First-principles data

Q: What does hybrid DFT (HSE06) give for the Cl(C)–C(Si) pair in 4H-SiC (space group P6_3mc) (4H polytype, charge +2, spin 1/2, on the hexagonal site of Si and the quasi-cubic site of C, about Cs symmetry, nucleus: Cl with 3 Si at 2.22 to 2.27 Å and 1 C at 2.53 Å, part of the defect, 2.53 Å from the atom with the most spin)?
A: The quadrupole coupling eQVzz/h of ³⁵Cl is 25.3 MHz, the field-gradient asymmetry η is 0.08, the net spin on the atom (in its Voronoi cell) is 0.023 electrons, the net s spin on the atom (in its PAW sphere) is 0.006 electrons, the net p spin on the atom (in its PAW sphere) is 0.005 electrons and the net d spin on the atom (in its PAW sphere) is 0.003 electrons.

Task: estimate the PBEsol on HSE06 geometries result for Cl on O's site next to Sc on Zr's site in monoclinic ZrO2 (space group P21/c) (charge +1, spin 1/2, on the O site with 3 Zr at a mean 2.09 Å, about C1 symmetry, nucleus: Cl with 3 O at 2.40 to 2.73 Å, 1 Sc at 2.41 Å and 3 Zr at 2.54 to 3.09 Å, part of the defect, 2.4 Å from the atom with the most spin) (remark: this charge is never the stable one; the sign means little, as η is near 1).
Answer: quadrupole coupling eQVzz/h of ³⁵Cl -18.9 MHz